Na₃Ba₃As₂Bi, (10-10)-oriented slab, ca. 7 Å thick, in the ordered crystal's own setting, outermost Ba sites occupied by Sr by optB88-vdW → electron affinity (EA) 2.76 eV
Cs₄AuCuAs₂ (C2/m, no. 12), neutral Cu vacancy (VCu), calculated in a cell of 32 atoms by HSE06 → computed largest energy gap near the Fermi level 0.744 eV, total magnetic moment per cell 1 Bohr magnetons, maximum spin magnetic moment on a single atom 0.197 Bohr magnetons
Sr3Ca5 (Cmmm) by r2SCAN → D(E) averaged from about 0.4 eV below to about 0.4 eV above E_F 1.125 states/eV per atom
Ti6MoCo5 (Immm) by PBEsol → magnetic moment per atom 0.17 Bohr magnetons per atom
Fe2Si (P4/mmm), (110) surface, 7.8 Å film by r2SCAN (remark: doubtful) → magnetic moment per atom 1.20 Bohr magnetons per atom
Ba₂FeNbO₆ (barium ferroniobate) (P4/mmm, no. 123), Nb-site Hf (HfNb), 1 out of 4 by PBEsol (remark: not the ground state; doubtful) → substitution energy -1.34 eV
Mg₄PdAu₂, (0001)-oriented slab, ca. 15 Å thick, in the ordered crystal's own setting by r2SCAN → WF 3.47 eV
CaIrO3-type sodium trifluorozincate by HSE06 → computed largest energy gap near the Fermi level 6.683 eV, computed energy gap between occupied and unoccupied states 6.683 eV
Ca₃Ga₄Si₂ (C2/m, no. 12) by LDA (remark: doubtful: it includes the strain energy of another functional's geometry) → formation energy from the elements -0.51 eV/atom
GaAlGe, (110)-oriented slab, ca. 11 Å thick, in the ordered crystal's own setting, outermost Al sites occupied by In by MS0 → D(E) averaged from about 0.2 eV below to about 0.2 eV above E_F 0.415 states/eV per atom
K₂Li₂SnTe₄ (Fmm2, no. 42) by LDA (remark: doubtful: it includes the strain energy of another functional's geometry) → formation energy from the elements -0.83 eV/atom
LaPdZnGe2 (I-4m2) by r2SCAN → volume 19.3 A^3/atom